When an O atom (neighbours Ga at 1.84 Å (which has 4 O), Zn at 1.88 Å (4 O), In at 2.16 Å (6 O); 2.37 Å from the defect) at interstitial H (charge 0; as H on metal; nearest metals Zn at 2.0 Å, Ga at 2.3 Å, Ga at 2.5 Å, Zn at 2.6 Å and Zn at 2.7 Å) in amorphous form of InGaZnO4 is calculated with HSE06 on r²SCAN geometries (remark: a learned potential made the glass; the structure isn't a minimum in HSE06; this form is never the stable one in HSE06), the oxygen-17 isotropic hyperfine coupling (HFC) is -29.3 MHz, the smallest-magnitude ¹⁷O A-tensor principal component is -10.5 MHz, the principal ¹⁷O hyperfine coupling constant of intermediate magnitude is -10.9 MHz and the largest-magnitude ¹⁷O A-tensor principal component is -66.4 MHz.